Computed values

a mean-field microkinetic model on optB88-vdW//rev-vdW-DF2 (worse than guessing on published processes) gives thermal atomic layer deposition of rhodium from [Rh(C$_2$H$_4$)$_2$(acac)] and HCOOH on the Rh(100) surface (doses: 10 Pa for 2 s then 100 Pa for 10 s, with 5 s purges, acac: acetylacetonate) (remark: this model missed its lab check; the model has no sink for the precursor's carbon, so any that stays limits growth; self-limited growth) a net Rh growth per cycle (400 °C) of 1.5 atoms/nm².